Calculated properties

| Crystal | Space group | Method | Result |
|---|---|---|---|
| Ba2LaHfO6 | No. 12 | r²SCAN | states at Fermi level with spin-orbit coupling 0.62 per eV per atom |
| ScTaFe4 | No. 216 | r²SCAN | states at Fermi level with spin-orbit coupling 0.60 per eV per atom; cohesive energy with spin-orbit coupling 5.12 eV/atom |
| HfTiNi2 | No. 166 | r²SCAN | states at Fermi level with spin-orbit coupling 0.51 per eV per atom; cohesive energy with spin-orbit coupling 5.34 eV/atom |
| Tl2CuCrSe4 | No. 15 | r2SCAN+rVV10 | states at Fermi level with spin-orbit coupling 0.27 per eV per atom |
| Ti2FeCo2IrAl2 | P-4m2 | r²SCAN | states at Fermi level with spin-orbit coupling 0.26 per eV per atom; cohesive energy with spin-orbit coupling 5.26 eV/atom |
| PtAl2 | No. 62 | r²SCAN | states at Fermi level with spin-orbit coupling 0.27 per eV per atom; cohesive energy with spin-orbit coupling 4.96 eV/atom |
| Cr2CoIr8 | No. 12 | r²SCAN | states at Fermi level with spin-orbit coupling 0.73 per eV per atom; cohesive energy with spin-orbit coupling 5.82 eV/atom |
| Y6FeBi2 | No. 189 | r2SCAN+rVV10 | states at Fermi level with spin-orbit coupling 0.61 per eV per atom |
| MnNiIr2 | No. 139 | r²SCAN | states at Fermi level with spin-orbit coupling 0.85 per eV per atom; cohesive energy with spin-orbit coupling 5.35 eV/atom |
| Sn2TaNbS4 | No. 187 | r²SCAN | states at Fermi level with spin-orbit coupling 0.29 per eV per atom |
| Ca8CuAu2 | No. 8 | r²SCAN | states at Fermi level with spin-orbit coupling 0.77 per eV per atom |
| YTeSe | No. 71 | r2SCAN+rVV10 | states at Fermi level with spin-orbit coupling 0.17 per eV per atom |
| Ti4PTe5 | No. 12 | r²SCAN | states at Fermi level with spin-orbit coupling 0.44 per eV per atom |
| SrPdSn4 | No. 63 | r²SCAN | states at Fermi level with spin-orbit coupling 0.45 per eV per atom |
| Pd3SbTe | No. 26 | r²SCAN | states at Fermi level with spin-orbit coupling 0.57 per eV per atom |
| Y3Cu2Au | P4/mmm | r²SCAN | states at Fermi level with spin-orbit coupling 0.54 per eV per atom |